At the DFT (LDA) level, a perovskite BaTiO₃ supercell of 8 formula units with 1 Ba replaced by Bi and another 1 by Li (lowest arrangement found, stress-free, space group P4mm, pseudocubic axes a ≤ b ≤ c) (remark: the same calculation in r2SCAN+rVV10 missed its lab check; the cell is polar, so this may be a frozen ferroelectric's response) shows a frequency of the soft mode polarized along a of 70 cm-1, a soft-mode wavenumber along b of 70 cm-1, a c-axis soft-mode frequency of 177 cm-1, a relative contribution of the soft mode to the lattice dielectric constant along a of 0.12, a relative contribution of the soft mode to the lattice dielectric constant along b of 0.12 and a Δε_soft/ε_ion along c of 0.26. According to DFT (r2SCAN), Sc_Al–C_N in wurtzite aluminum nitride (charge +3) has a Bader charge on a single Al atom at 3.9 Å from the defect centre of 2.40 e, a Bader charge on a single N atom at 4.8 Å from the defect centre of -2.43 e and a Bader charge on a single Al atom at 5.3 Å from the defect centre of 2.38 e. At the PBEsol ΔSCF on r2SCAN geometries level, the point defect Fe_B in c-boron nitride (charge +1, atom: B with 4 N at 1.54 to 1.57 Å, 2.6 Å from the defect) (remark: such values missed their lab check, which had only other elements) shows an EB(B 1s) − EB(B 1s, perfect crystal) of 0.63 eV. At the HISS level, V_In–N_O in bixbyite indium oxide in Ia-3 (on the In site with 6 O neighbours at a mean 2.19 Å, net spin 1 μB at charge +3 and 0 μB at charge +2) (remark: it has rearranged away from the named sites; one charge is never the lowest (negative U); the same atoms are lower as another defect; the host itself traps this carrier about as well; this method missed its lab check) shows a (+3/+2) CTL above the VBM of 0.80 eV and a (+3/+2) CTL below the CBM of 2.74 eV. At the ωB97M-V/SMD//B3LYP-D4 level, the cleavage of the Si–Cl bond in the Si(SiH₃)₃–Cl cluster model of halogen-etched silicon by OH⁻ in aqueous solution (1 further explicit water, etchant at 1 mol/L, direct path with no adduct) (remark: this method missed its lab check; with so few waters the separated reactants lie too high, so the etchant seems too reactive) shows an Eel(reactant complex) − Eel(separated reactants) of -18.1 kJ/mol and an electronic energy of the product complex relative to the isolated reactants of -154.4 kJ/mol. At the ωB97X-D3(BJ) level, gaseous Ru(HCOO)(CH3)(CO)2 shows a dipole moment μ of 0.59 D. According to DFT (r2SCAN), an In atom (with a share of the trapped electrons; neighbours O at 2.14, 2.16, 2.18 and 2.32 Å; nearest metal Ga at 2.58 Å; 4.2 Å from the defect) at interstitial H (charge -1; as a hydroxyl; nearest metals Zn at 2.5 Å, Ga at 2.5 Å, Zn at 2.6 Å, Ga at 2.7 Å and Zn at 2.8 Å) in In-Ga-Zn oxide (amorphous, 1:1:2 metal atomic ratio) (remark: not checked against measurements; a learned potential made the glass; metals trap two of the electrons, and in HSE06 such forms are almost never as stable as charge +1; includes a lasting rearrangement of the glass; without the cell's charged background, about 0.2 eV higher per unit of positive charge; with the core hole its sign may differ) has an initial-state In 1s core-level binding energy shift relative to the In average in the defect-free film of 0.10 eV and an initial-state In 1s core-level binding energy shift relative to the same atom in the defect-free structure of 0.05 eV. According to ωB97M-V//ωB97X-D3(BJ), the insertion RhH(CO)₄(g) + SiHCl(g) → Rh(SiH₂Cl)(CO)₄(g) has an Eckart tunneling coefficient of the highest-lying transition state at 100 °C of 1.1, an Eckart tunneling coefficient of the highest-lying transition state at 200 °C of 1.1, an Eckart tunneling coefficient of the highest-lying transition state at 300 °C of 1 and an Eckart tunneling coefficient of the highest-lying transition state at 400 °C of 1. At the r2SCAN on HSE06 geometries level, Fe_Ga–Al_Ga in wurtzite gallium nitride in P6₃mc (charge 0, spin 5/2, about C1 symmetry, nucleus: Ga with 4 N at 1.95 Å, 3.2 Å from the atom with the most spin) shows a ⁶⁹Ga nuclear quadrupole coupling eQV_zz/h of -2.07 MHz and a spin-up minus spin-down electron count in the atom's Voronoi cell of 0.010 electrons. According to r2SCAN+rVV10, the band of the Si-O stretch of OH bonded to Si (mixed with the bend of OH bonded to Si; motion of the slab's own bonds; the lower in wavenumber of 2 such; one mode per cell) at the reacting site after the step H2O(g) → OH* + H* (at the two atoms of one dimer (bare Si and bare Ge)) on Si(001)-2×1 with adsorbed H on all spectator sites (2.4 nm² cell) (remark: the product may have lower forms) has a mean length of the bonds involved in the stretch of 1.659 Å, an interatomic force constant along the bond axis, from the Cartesian Hessian of 24.4 eV/Å² and a relative contribution of the named vibration to the band of 45 %. At the DFT (r2SCAN) level, a Zn atom (bonded to 4 O; 3.32 Å from the defect) at interstitial H (charge +1; as a hydroxyl; nearest metals Zn at 2.4 Å, Zn at 2.5 Å, Zn at 2.7 Å, In at 2.8 Å and Zn at 3.0 Å) in amorphous ternary oxide containing indium and zinc in a mole ratio of 1 to 3 (remark: such values missed their lab check; a learned potential made the glass) shows a ⁶⁷Zn quadrupolar coupling constant C_Q of -11.7 MHz and a quadrupole asymmetry parameter η of 0.84. According to PBEsol ΔSCF on r2SCAN+rVV10 geometries, a C atom (in C6H16HfN2; bonded to 3 H and N; C-N 1.47 Å) of reacted Hf(NEtMe)4 (split into C6H16HfN2 (on O and Si) and 2 × C3H8N (on Si)) on dried amorphous SiO₂ substrate with exposed, strained silicon sites and 1.4 × 10¹⁴ free OH groups per cm² (coverage 0.69 per nm²) (remark: not checked against measurements; one small patch, and a learned potential made the glass; the surface is metastable, as it has a lower form; other products may be lower) has a core-level C 1s binding-energy shift relative to C bonded to 3 H and N in gaseous Hf(NEtMe)4, a mean over 4 such atoms of -0.22 eV. At the one-shot HSE06 on r2SCAN+rVV10 orbitals and geometries level, a free-standing Hf₀.₅Zr₀.₅O₂ slab (parent phase: monoclinic P21/c, orientation: (010), cation layers: 6) (Hf and Zr in alternate planes, with 1 × (3 O replaced by 2 N) on each face per 27 Å² cell) (remark: this method missed its lab check; the k-mesh can miss a band edge) shows an E_vac − E_VBM(bulk) on the side with the higher vacuum level of 6.96 eV. According to HSE06-D3(BJ)//r2SCAN+rVV10, the etch step H2O2(g) → H2O (near the surface, with no covalent bond to it) + O (on a further Ge and a further Si), with the surface's Ge-Si parted (the first reaction of H2O2 near the Si-Ge dimer bond of (*GeH)(*Si)2SiH) on Si0.5Ge0.5(100)-(2×1), with one H on each dimer atom (near the site: one Ge that starts bonded to H at 1.54, Si at 2.40, Si at 2.46 and Ge at 2.44 Å, 1.22 nm² cell) (remark: its k-points omit Γ, so the gap may be too wide; one random arrangement of the alloy) has a calculated energy gap Eg of the thin slab with its surface states prior to the reaction of 2.07 eV, a vacuum-aligned HOMO level of the starting slab of -5.24 eV, a lowest unoccupied level of the slab relative to the vacuum level before reaction of -3.17 eV, a calculated electronic gap of the thin slab model at the TS geometry, counting surface states of 1.48 eV and a calculated gap between the highest occupied and lowest unoccupied levels of the thin slab with adsorbed products, including surface states of 2.07 eV. According to r2SCAN+rVV10, the etch step (*C)3Si• + CH2F2(g) → (*C)3SiF + CH2F(g) (the dangling bond taking F from CH2F2) on (0001) face of 4H-SiC with one hydrogen atom bonded to every surface silicon atom (0.98 nm² cell) (remark: on the hexagonally stacked one of this polytype's two terraces) has a vacuum-referenced energy of the slab's highest occupied state after reaction and desorption of any volatile product of -6.31 eV, a slab LUMO energy vs. vacuum after reaction, with any gas-phase product removed of -3.49 eV and a shift in the out-of-plane dipole per cell relative to the pre-step surface (positive toward vacuum, after reaction and loss of any volatile product) of -0.10 e Å. According to B3LYP-D4/C-PCM with no outer waters, aqueous [Hf(C4H3O5)(OH)3]²⁻ (distorted octahedral, singlet, ligand bound by 1 alcohol O and 2 carboxyl O; ligand, in any protonation state: L-malate) has an interatomic distance between Hf and the ligand's alcohol O of 2.081 Å, a d_min(Hf–O_carboxyl) of 2.237 Å, a d_max(Hf–O_carboxyl) of 2.261 Å, a length of the shortest Hf–OH bond of 2.042 Å and a longest Hf–OH bond length of 2.050 Å. According to r2SCAN+rVV10//rev-vdW-DF2, the reaction Zr(CH3)* + H* → Zr* + CH4* on Al-terminated D023-ZrAl3(110) (remark: this method puts whole depositions too far uphill) has a reaction energy with each species adsorbed separately of 0.30 eV. According to r2SCAN on r2SCAN+rVV10 geometries, reacted XeF2 (split into Xe (on Si) and 2 × F (on Si)) on bare β-Si3N4(0001) (coverage 0.67 per nm²) (remark: the surface is metastable, as it has a lower form; other products may be lower) has an adsorbate-induced vacuum level shift relative to the adsorbate-free surface of -0.07 eV. According to DFT (r2SCAN), antipolar orthorhombic (Pbca) Hf0.5Zr0.5O2 with Sr on 3.12% of the cation sites and compensating vacancies on 1.56% of the O sites (clamped to the polar phase's (001) plane at +1% biaxial strain, in its own lowest orientation, one quasi-random Zr16Hf15SrO63 cell) (remark: not checked against measurements) has an energy relative to the polar orthorhombic Pca2_1 film of -17.2 meV per formula unit. At the DFT (r2SCAN) level, an O atom (bonded to 3 In and 1 Zn; 3.49 Å from the defect) at interstitial H (charge -1; as H on metal; nearest metals In at 1.8 Å, In at 1.9 Å, In at 3.0 Å, In at 3.5 Å and Zn at 3.6 Å) in amorphous ternary oxide containing indium and zinc in a mole ratio of 5 to 1 (remark: not checked against measurements; a learned potential made the glass; usually not the lowest form at this charge; without the cell's charged background, about 0.2 eV higher per unit of positive charge; with the core hole its sign may differ) shows an initial-state O 1s core-level binding energy shift relative to the O average in the defect-free film of 0.02 eV and an initial-state O 1s core-level binding energy shift relative to the same atom in the defect-free structure of -0.17 eV. At the transition-state theory on rev-vdW-DF2//r2SCAN+rVV10 level, the reaction Zn(C2H5)2(g) + H* → ZnC2H5* + C2H6(g) (exchange with a surface group; the molecule's C atom bonds to the surface group's H atom, and the rest of the molecule stays on the surface) at a surface P atom on H-covered GaP(001)-2×2 (one H on each dimer, 1.18 nm² cell) (remark: not checked against measurements) shows a log10 of the barrier-crossing rate in s⁻¹ per vacant site from the gas phase at 400 °C and 1 Torr of -0.2, a log10 of the barrier-crossing rate in s⁻¹ per vacant site from the gas phase at 550 °C and 1 Torr of 0.2, a log10 of the barrier-crossing rate in s⁻¹ per vacant site from the gas phase at 700 °C and 1 Torr of 0.6, a log10(k/s⁻¹) from the adsorbed state at 400 °C of 7.3, a log10(k/s⁻¹) from the adsorbed state at 550 °C of 8.4 and a log10(k/s⁻¹) from the adsorbed state at 700 °C of 9.1. According to HSE06 on r2SCAN geometries, a Ga atom (bonded to 4 O; 3.98 Å from the defect) at an O vacancy (charge 0; the missing O was bonded to 4 Zn; nearest metals Zn at 1.4 Å, Zn at 1.4 Å, Zn at 1.7 Å, Zn at 3.1 Å and Zn at 3.4 Å) in amorphous ternary oxide containing gallium and zinc in a mole ratio of 1 to 2 (remark: such values missed their lab check; a learned potential made the glass) has a ⁷¹Ga C_Q of -12.3 MHz. At the ωB97M-V/SMD//B3LYP-D4 level, OH⁻-mediated Ge–Si bond scission in the SiGe model cluster GeH₂(SiH₃)-SiH₃ in water (6 further explicit waters, etchant at 1 mol/L, direct path with no adduct) (remark: this method missed its lab check; no saddle was found, so a constrained structure stands in for it) shows a ΔE_TS1 for Ge–O bond formation and Ge–Si bond cleavage vs. separated reactants of 66.4 kJ/mol. At the DFT (r2SCAN) level, a Ga atom (bonded to 4 O; 3.85 Å from the defect) at an O vacancy holding one H (charge -1; as H on metal; the missing O was bonded to 1 Ga and 3 Zn; nearest metals Zn at 1.6 Å, Zn at 2.2 Å, Zn at 2.2 Å, Ga at 2.3 Å and Zn at 3.3 Å) in amorphous ternary oxide containing gallium and zinc in a mole ratio of 1 to 5 (remark: not checked against measurements; a learned potential made the glass; it may ionize in a larger cell; metals trap two of the electrons, and in HSE06 such forms are almost never as stable as charge +1; without the cell's charged background, about 0.2 eV higher per unit of positive charge; with the core hole its sign may differ) shows an initial-state Ga 1s core-level binding energy shift relative to the Ga average in the defect-free film of -0.18 eV and an initial-state Ga 1s core-level binding energy shift relative to the same atom in the defect-free structure of 0.35 eV. According to DFT (PBEsol), nickel at the coincidence-lattice interface of molybdenum (110) with the nitrogen-terminated (0001) face of WC-type TaN (one solute atom per 1.05 nm², matched at 15:14 surface cells, rotated by 0.4°, TaN strained by 1.4% and -0.7%) (remark: the same calculation in r2SCAN missed its lab check; an idealized interface, with no sites tried inside the TaN; the fracture surfaces are metastable) has a ΔW_sep per solute atom (Rice-Wang), solute on the TaN fracture surface, negative for embrittlement of -0.28 eV. According to DFT (r2SCAN), a Zn atom (bonded to 4 O; to 5 O without the defect; 2.37 Å from the defect) at interstitial H (charge -1; as a hydroxyl; nearest metals Zn at 2.4 Å, Ga at 2.4 Å, Ga at 2.5 Å, Ga at 2.7 Å and In at 2.9 Å) in amorphous In-Ga-Zn oxide (In:Ga:Zn = 3:2:1) (remark: such values missed their lab check; a learned potential made the glass; metals trap two of the electrons, and in HSE06 such forms are almost never as stable as charge +1; includes a lasting rearrangement of the glass) has a ⁶⁷Zn quadrupolar coupling constant C_Q of -24.8 MHz and a quadrupole asymmetry parameter η of 0.58. At the hybrid DFT (HSE06) level, the point defect Ru_Ti in rutile titanium dioxide in P4₂/mnm (net spin 1 μB at charge -1 and 0 μB at charge -2) (remark: depends on the cell's size) shows a (-1/-2) CTL above the VBM of 2.75 eV and a (-1/-2) CTL below the CBM of 0.67 eV. According to DFT (r2SCAN), an O atom (bonded to 1 In, 1 Ga and 1 Zn; to 1 In, 1 Ga and 2 Zn without the defect; 3.20 Å from the defect) at an O vacancy with one H 3.7 Å away (charge -1; as H on metal; the missing O was bonded to 1 In, 1 Ga and 2 Zn; the metals nearest to the vacant site are Zn at 1.6 Å, In at 2.0 Å, In at 2.2 Å, Zn at 2.3 Å and Ga at 3.0 Å) in In-Ga-Zn oxide (amorphous, 4:2:3 metal atomic ratio) (remark: not checked against measurements; a learned potential made the glass; it may ionize in a larger cell; metals trap two of the electrons, and in HSE06 such forms are almost never as stable as charge +1; without the cell's charged background, about 0.2 eV higher per unit of positive charge; with the core hole its sign may differ) has an initial-state O 1s core-level binding energy shift relative to the O average in the defect-free film of -0.51 eV and an initial-state O 1s core-level binding energy shift relative to the same atom in the defect-free structure of -0.40 eV. According to DFT (r2SCAN), an excess Ni atom in non-crystalline La₂Hf₂O₇ (charge -1, mean over cells' lowest sites) (remark: a learned potential made the glass) has a net Bader charge of Ni of -0.17 e and a total spin magnetic moment of 1 μB. At the r2SCAN with semicore states level, an O atom (bonded to 3 In and 1 Ga at 1.89 to 2.46 Å) in amorphous In-Ga oxide (In:Ga = 2:1) (defect-free, quenched sample 4) (remark: such values missed their lab check; a learned potential made the glass) shows a NQCC C_Q for ¹⁷O of 2.93 MHz. At the PBEsol ΔSCF on r2SCAN+rVV10 geometries level, a surface Hf atom (bonded to 6 O, and to C of the adsorbate; 1.6 Å below the adsorbate-free surface's top heavy atom) beside the adsorbed product of the step O-H* + AlMe3 → O-AlMe2* + CH4 on hydroxyl-covered monoclinic HfO₂(-111) with OH densities of 2.3 nm⁻² (terminal) and 2.3 nm⁻² (bridging) (coverage 0.76 per nm²) (remark: its lab check passed, but had no case like this; the product may have lower forms; less sure for a transition metal in a compound) shows a Hf 4f7/2 BE shift from the substrate signal of 0.20 eV. According to LC-ωPBE-D3(BJ)/SMD//B3LYP-D4, the aqueous cleavage of the Si-O bond of Si(OH)3-OC2H5 (a cluster model of deposited SiO2) by water (helped by H3PO4) (3 further explicit waters, etchant at 1 mol/L, associative path) (remark: this method missed its lab check; in ωB97M-V/SMD it lies below a neighboring minimum, so is no barrier from that side) has a Gibbs free energy difference ΔG at 25 °C of transition state 1 (Si-O formation accompanied by H transfer) with respect to the sum of the isolated reactants of 60.9 kJ/mol and a relative Gibbs energy of TS3 (Si-O scission, 25 °C, separated reactants = 0) of 68.5 kJ/mol.